TiN/HfO2/SiO2 stack (t_HfO2 = 1.2 nm, t_SiO2 = 0.4 nm) with 2 cap-plane Al and 1 oxygen-plane N atoms / our DFT code (LDA) / threshold voltage 0.00448 V / log10 of the gate leakage 1.70 A/cm² / effective work function 4.19 eV / work of separation 5.70 J/m²
HfN/HfO2/SiO2 (t_HfO2 = 2.4 nm, t_SiO2 = 0.5 nm, 2 C + 1 N in the O plane) / drift-diffusion with the PBEsol/HSE06 barrier / threshold voltage 0.177 V
TaC/HfO2 (2.5 nm)/SiO2 (0.5 nm) with 3 C in the oxygen plane and 2 W in the contact plane / VASP (PBE) / threshold voltage 0.441 V / log10 of the gate leakage -6.70 A/cm² / channel charge 3.93 10¹²/cm² / effective work function 4.65 eV